First-principles data

At the r2SCAN meta-GGA level, D022 VNi3 in I4/mmm shows an energy of formation of -0.22 eV/atom.